Calculated properties

Ru in P63/mmc, Cl migration by the interstitial mechanism, at the highest saddle for diffusion in three dimensions, Cl next to 7 Ru; r2SCAN; shortest Cl-Ru distance: 2.04 Å; distance of Cl from the nearest ideal Ru site: 1.52 Å; length of Cl's hop: 1.60 Å